Sb_Si point defect in layer 1 of Si0.5Ge0.5/a-Ti0.62(Si,Ge)0.38 interface sample 3 (site 1, coordination environment: 3 Ti, 2 Ge, 1 Si)
functional: HSE06 + SOC
segregation energy from the bulk: -1.48 eV
shift of the electron barrier: -0.039 eV